Computed values

1. interstitial H in amorphous SnO2: hybrid DFT (HSE06) (remark: a learned potential made the glass; not checked against measurements) standard deviation over sites of the lowest single-hop barrier (charge +1, the proton moves to another O) 0.31 eV
2. H interstitial in amorphous In-Ga-Zn-O (In:Ga:Zn = 2:3:1): hybrid DFT (HSE06) (remark: a learned potential made the glass; not checked against measurements; in r2SCAN it would probably ionise first at some sites) standard deviation over sites of the lowest single-hop barrier (charge -1, H moves among the metals) 0.31 eV
3. interstitial H in amorphous In-Ge oxide (In:Ge = 5:1): HISS (remark: a learned potential made the glass; not checked against measurements) standard deviation over sites of the lowest single-hop barrier (charge +1, the proton moves to another O) 0.40 eV
4. V_O+H complex in a-InGaO with In:Ga = 2:1: DD-PBE0 (remark: a learned potential made the glass; not checked against measurements; in r2SCAN it would probably ionise first at some sites) standard deviation over sites of the lowest single-hop barrier (charge +1, from H on metal to a hydroxyl) 0.40 eV